Computed values

When RbFeSiO4 (Pna21, #33) is calculated with r2SCAN+U, the formation energy is -2.44 eV/atom.
We ran r2SCAN+rVV10 on Cs2NiO3 (C2/m, #12) and found that its formation energy is -1.30 eV/atom.
When Ca7Se6Cl2 (Fm-3m, #225) is calculated with r2SCAN+rVV10, the formation energy is -2.24 eV/atom.
We ran r2SCAN+rVV10 on CsPdCl3 (Ibam, #72) and found that its formation energy is -1.39 eV/atom.
When SnSe2 (tin(IV) selenide) (I4/mcm, #140) is calculated with DFT (PBE), the formation energy is -0.22 eV/atom. Experiment gives SnSe2 (P-3m1) a formation enthalpy of -124.7 kJ/mol (298 K).
We ran r2SCAN meta-GGA on RhAsTe (Pmn21) and found that its formation energy is -0.54 eV/atom.
When BaCa2 (P-3m1, #164) is calculated with r2SCAN+rVV10, the formation energy is 0.05 eV/atom.
When Hf9Ir3AlSi (P63/mmc, #194) is calculated with r2SCAN meta-GGA, the formation energy is -0.65 eV/atom.
We ran DFT-LDA on RuNb3Se6 (P6322, #182) and found that its formation energy is -0.85 eV/atom.
We ran r2SCAN meta-GGA on PtTaS2 (P63/mmc, #194) and found that its formation energy is -0.83 eV/atom.
We ran r2SCAN+U on MoO (molybdenum monoxide) (P42/mmc, #131) and found that its formation energy is -1.36 eV/atom.
When MnPt6Zn (Fm-3m, #225) is calculated with r2SCAN meta-GGA, the formation energy is -0.44 eV/atom.
We ran r2SCAN meta-GGA on UAsSe (P4/nmm, #129) and found that its formation energy is -1.34 eV/atom.
When Ba2B3O4F5 (P21, #4) is calculated with r2SCAN meta-GGA, the formation energy is -3.36 eV/atom.
We ran r2SCAN+U on Sr2CrNbO6 (Fm-3m, #225) and found that its formation energy is -3.13 eV/atom.
We ran r2SCAN meta-GGA on MnP-type RhSb and found that its formation energy is -0.52 eV/atom.
When ZrSeS (P3m1, #156) is calculated with r2SCAN+rVV10, the formation energy is -1.68 eV/atom.
We ran rev-vdW-DF2 on Sn6As2Te3 (R-3m, #166) and found that its formation energy is -0.19 eV/atom.
We ran DFT (PBE) on Li7Si3 (C2/m, #12) and found that its formation energy is -0.27 eV/atom.
We ran r2SCAN+rVV10 on TaI3Br (C2, #5) and found that its formation energy is -0.66 eV/atom.
When Cs2NiGeBr6 (P-6m2) is calculated with r2SCAN meta-GGA, the formation energy is -1.24 eV/atom.
We ran r2SCAN meta-GGA on CsCuBr2 (I-42d, #122) and found that its formation energy is -1.18 eV/atom.
We ran r2SCAN+U on Na4Fe3O8 (P212121) and found that its formation energy is -1.56 eV/atom.
When Ag2MnO3 (R-3m, #166) is calculated with r2SCAN+U, the formation energy is -0.88 eV/atom.
When Li4Sr3Mn2N6 (C2/m, #12) is calculated with r2SCAN meta-GGA, the formation energy is -0.76 eV/atom.
When KSi2N3 (Imm2) is calculated with r2SCAN+rVV10, the formation energy is -1.15 eV/atom.
When Fe2AlSi2 (Pcca, #54) is calculated with r2SCAN meta-GGA, the formation energy is -0.15 eV/atom.
We ran r2SCAN meta-GGA on Mn9Be4Al3 (I4/mmm, #139) and found that its formation energy is -0.11 eV/atom.
When Pd3PbBiS2 (R-3m, #166) is calculated with r2SCAN meta-GGA, the formation energy is -0.41 eV/atom.
We ran r2SCAN meta-GGA on NaZn2InTe4 (R-3m) and found that its formation energy is -0.61 eV/atom.
When KSnI3 (potassium tin iodide) (P4/mbm, #127) is calculated with r2SCAN+rVV10, the formation energy is -0.95 eV/atom.
When Ce2MgGe2 (P4/mbm, #127) is calculated with r2SCAN meta-GGA, the formation energy is -0.79 eV/atom.